Computed values

Formula & System & Method & Remark & Result \\
\hline
an isolated pair of neutral Cd and Sb atoms & lowest electronic state found, classical scattering by the repulsive part of the potential, by centre-of-mass energy & scalar-relativistic Hartree-Fock & not checked against measurements & cross section for momentum transfer at an energy of 100 eV 5.51 Å²; cross section for momentum transfer at an energy of 300 eV 3.61 Å²; cross section for momentum transfer at an energy of 1000 eV 2.03 Å²; cross section for momentum transfer at an energy of 3000 eV 1.10 Å² \\
pair of neutral In atoms in vacuum & lowest electronic state found, classical scattering by the repulsive part of the potential, by centre-of-mass energy & scalar-relativistic MP2 & not checked against measurements & cross section for momentum transfer at an energy of 100 eV 5.43 Å²; cross section for momentum transfer at an energy of 300 eV 3.57 Å² \\
Hf + Au system (two neutral atoms in free space) & lowest electronic state found, classical scattering by the repulsive part of the potential, by centre-of-mass energy & scalar-relativistic r²SCAN & not checked against measurements & cross section for momentum transfer at an energy of 100 eV 5.38 Å²; cross section for momentum transfer at an energy of 300 eV 3.61 Å²; cross section for momentum transfer at an energy of 1000 eV 2.18 Å²; cross section for momentum transfer at an energy of 3000 eV 1.29 Å² \\
Ga + Bi system (two neutral atoms in free space) & lowest electronic state found, classical scattering by the repulsive part of the potential, by centre-of-mass energy & scalar-relativistic MP2 & not checked against measurements & cross section for momentum transfer at an energy of 100 eV 4.83 Å²; cross section for momentum transfer at an energy of 300 eV 3.17 Å² \\
V + Se system (two neutral atoms in free space) & lowest electronic state found, classical scattering by the repulsive part of the potential, by centre-of-mass energy & scalar-relativistic r²SCAN & not checked against measurements & cross section for momentum transfer at an energy of 100 eV 3.84 Å²; cross section for momentum transfer at an energy of 300 eV 2.35 Å²; cross section for momentum transfer at an energy of 1000 eV 1.19 Å²; cross section for momentum transfer at an energy of 3000 eV 0.593 Å² \\
S + Hg system (two neutral atoms in free space) & lowest electronic state found, classical scattering by the repulsive part of the potential, by centre-of-mass energy & scalar-relativistic CCSD(T) & not checked against measurements; less sure, as one determinant describes the pair poorly & cross section for momentum transfer at an energy of 1000 eV 1.45 Å² \\
Sc + Re system (two neutral atoms in free space) & lowest electronic state found, classical scattering by the repulsive part of the potential, by centre-of-mass energy & scalar-relativistic PBE0 & not checked against measurements & cross section for momentum transfer at an energy of 100 eV 3.98 Å²; cross section for momentum transfer at an energy of 300 eV 2.60 Å²; cross section for momentum transfer at an energy of 1000 eV 1.48 Å²; cross section for momentum transfer at an energy of 3000 eV 0.788 Å² \\
an isolated pair of neutral H and Co atoms & lowest electronic state found, classical scattering by the repulsive part of the potential, by centre-of-mass energy & scalar-relativistic r²SCAN & not checked against measurements & cross section for momentum transfer at an energy of 100 eV 0.729 Å²; cross section for momentum transfer at an energy of 300 eV 0.345 Å²; cross section for momentum transfer at an energy of 1000 eV 0.122 Å²; cross section for momentum transfer at an energy of 3000 eV 0.0358 Å² \\
an isolated pair of neutral B and Ca atoms & lowest electronic state found, classical scattering by the repulsive part of the potential, by centre-of-mass energy & scalar-relativistic PBE0 & not checked against measurements & cross section for momentum transfer at an energy of 100 eV 1.99 Å²; cross section for momentum transfer at an energy of 300 eV 1.04 Å²; cross section for momentum transfer at an energy of 1000 eV 0.409 Å²; cross section for momentum transfer at an energy of 3000 eV 0.155 Å² \\
O + Cs system (two neutral atoms in free space) & lowest electronic state found, classical scattering by the repulsive part of the potential, by centre-of-mass energy & scalar-relativistic Hartree-Fock & not checked against measurements & cross section for momentum transfer at an energy of 100 eV 3.22 Å²; cross section for momentum transfer at an energy of 300 eV 1.96 Å²; cross section for momentum transfer at an energy of 1000 eV 0.941 Å²; cross section for momentum transfer at an energy of 3000 eV 0.430 Å² \\
an isolated pair of neutral Na and Xe atoms & lowest electronic state found, classical scattering by the repulsive part of the potential, by centre-of-mass energy & scalar-relativistic Hartree-Fock & not checked against measurements; the basis may hold a barely bound electron too tightly & cross section for momentum transfer at an energy of 3000 eV 0.528 Å² \\
Cl + Sc system (two neutral atoms in free space) & lowest electronic state found, classical scattering by the repulsive part of the potential, by centre-of-mass energy & scalar-relativistic MP2 & not checked against measurements & cross section for momentum transfer at an energy of 100 eV 3.38 Å²; cross section for momentum transfer at an energy of 300 eV 1.97 Å²; cross section for momentum transfer at an energy of 1000 eV 0.910 Å²; cross section for momentum transfer at an energy of 3000 eV 0.399 Å² \\
Sb + La system (two neutral atoms in free space) & lowest electronic state found, classical scattering by the repulsive part of the potential, by centre-of-mass energy & scalar-relativistic r²SCAN & not checked against measurements & cross section for momentum transfer at an energy of 100 eV 6.25 Å²; cross section for momentum transfer at an energy of 300 eV 3.86 Å²; cross section for momentum transfer at an energy of 1000 eV 2.13 Å²; cross section for momentum transfer at an energy of 3000 eV 1.14 Å² \\
Y + Ir system (two neutral atoms in free space) & lowest electronic state found, classical scattering by the repulsive part of the potential, by centre-of-mass energy & scalar-relativistic Hartree-Fock & not checked against measurements & cross section for momentum transfer at an energy of 100 eV 4.88 Å²; cross section for momentum transfer at an energy of 300 eV 3.28 Å²; cross section for momentum transfer at an energy of 1000 eV 1.93 Å²; cross section for momentum transfer at an energy of 3000 eV 1.07 Å² \\
C + V system (two neutral atoms in free space) & lowest electronic state found, classical scattering by the repulsive part of the potential, by centre-of-mass energy & scalar-relativistic PBE0 & not checked against measurements & cross section for momentum transfer at an energy of 100 eV 1.85 Å²; cross section for momentum transfer at an energy of 300 eV 1.08 Å²; cross section for momentum transfer at an energy of 1000 eV 0.479 Å²; cross section for momentum transfer at an energy of 3000 eV 0.191 Å² \\
an isolated pair of neutral Mg and I atoms & lowest electronic state found, classical scattering by the repulsive part of the potential, by centre-of-mass energy & scalar-relativistic r²SCAN & not checked against measurements & cross section for momentum transfer at an energy of 100 eV 3.99 Å²; cross section for momentum transfer at an energy of 300 eV 2.33 Å²; cross section for momentum transfer at an energy of 1000 eV 1.18 Å²; cross section for momentum transfer at an energy of 3000 eV 0.550 Å² \\